Simulation summary

| Formula | Space group | Case | Theory | Remark | Isotropic ²⁹Si hyperfine parameter A_iso [MHz] | ²⁹Si dipolar hyperfine coupling T (A∥ = a_iso + 2T) [MHz] |
|---|---|---|---|---|---|---|
| diamond cubic silicon | - | Ru interstitial (Ru_i), charge +1, spin 1/2, about D2d symmetry, nucleus: Si with 4 Si at 2.35 Å, 5.95 Å from the atom with the most spin, mean of 4 alike | HSE06 hybrid DFT | the isotropic part lacks core polarization | -4.35 | -0.68 |
| sinoite (disilicon dinitride oxide) | - | Zn at the Si position (Zn_Si), charge +1, spin 3/2, about C1 symmetry, nucleus: Si with 1 O at 1.61 Å and 3 N at 1.70 to 1.75 Å, 3.36 Å from the atom with the most spin, mean of 3 alike | DD-PBE0 on HSE06 geometries | not fully relaxed; the isotropic part lacks core polarization | 9.75 | 0.12 |
| 4H-silicon carbide | P63mc | C monovacancy (V_C), 4H polytype, charge -1, spin 1/2, on the quasi-cubic site of C, about Cs symmetry, nucleus: Si with 3 C at 1.95 to 2.07 Å and 1 Si at 2.55 Å, 2.77 Å from the atom with the most spin | HSE06 hybrid DFT | rough, as it's sensitive to the k-mesh; the isotropic part lacks core polarization | 16.8 | -3.49 |
| zincblende SiGe | - | C–vacancy complex (C_Si–V_Si), an ordered alloy, charge +1, spin 1/2, about Cs symmetry, nucleus: Si with 4 Ge at 2.40 to 2.41 Å, 6.12 Å from the atom with the most spin, mean of 2 alike | PBEsol on HSE06 geometries | sensitive to the k-mesh; the isotropic part lacks core polarization | -7.40 | -1.25 |
| beta-Si3N4 | P63/m | interstitial N, charge +2, spin 1/2, about Cs symmetry, nucleus: Si with 4 N at 1.68 to 1.94 Å, 2.48 Å from the atom with the most spin | HSE06 hybrid DFT | the isotropic part lacks core polarization | -39.5 | -7.93 |
| HfSiO4 | I41/amd | vacancy of Hf next to interstitial H, charge 0, spin 1/2, about C1 symmetry, nucleus: Si with 4 O at 1.60 to 1.70 Å, 1.7 Å from the atom with the most spin | r2SCAN on HSE06 geometries | this charge is never the stable one; the isotropic part lacks core polarization | 33.8 | -0.87 |
| alpha-quartz silica | P3221 | C at the O position (C_O), charge +1, spin 1/2, about C1 symmetry, nucleus: Si with 3 O at 1.61 to 1.64 Å and 1 C at 1.85 Å, 1.85 Å from the atom with the most spin | r2SCAN on HSE06 geometries | this charge is never the stable one; the isotropic part lacks core polarization | 36.8 | -2.76 |